First-principles data

Al₃PtTaTi (Amm2, orthorhombic) by PBEsol => formation enthalpy -0.5 eV/atom
CuSrBaGe (R3m, rhombohedral) by PBEsol => cell volume per atom 34 A^3/atom
TaCrBa₂O₆ (Fm3̄m, cubic) by HSE06 (remark: not the ground state) => D_calc 7.718 g/cm³, average nearest-neighbor distance ⟨dNN⟩ 2.167 Å, unit-cell edge length a 8.039 Å, Ba–neighbour distance averaged over the 12 closest atoms 2.842 Å
V₃Te₂ (I4/mmm, tetragonal) by r²SCAN+D3(BJ) => formation enthalpy -0.2 eV/atom
TlCu2InCl6 (R-3) by HSE06 => calculated VBM–CBM gap 2.9 eV
In₂AgNaS₄ (I4̄, tetragonal) by r2SCAN => formation enthalpy -0.8 eV/atom
Sn₂CuBaGe (I4mm, tetragonal) by LDA => cell volume per atom 24 A^3/atom
Ca₆Si₂O (Fm3̄m, cubic) by HSE06 => formation enthalpy -0.9 eV/atom
PdPtHf₄ (P4/mmm, tetragonal) by PET-MAD-S 1.6 (machine-learned potential) => lowest Γ-point phonon frequency excluding acoustic modes (imaginary reported as negative) 58.05 cm^-1
MoTa₄ (R3̄m, rhombohedral) by PBEsol => average DOS within approximately ±0.2 eV of the Fermi level 1.061 states/eV per atom, Voigt–Reuss–Hill shear modulus 75.60 GPa, Hill Young's modulus EH 203.6 GPa, elastic constant C11 314.8 GPa, elastic constant C12 181.1 GPa, elastic constant C13 164.9 GPa
lithium niobate-type magnesium metatitanate, -1% biaxial strain in the (10-10) plane by HSE06 => calculated VBM–CBM gap 5.1 eV [expt.: unstrained MgTiO3 (R-3): band gap = 3.7 eV (298 K)]
CdBaO₂ (P3₁21, trigonal) by PBEsol (remark: without LO-TO splitting) => highest Γ-point phonon frequency 538 cm^-1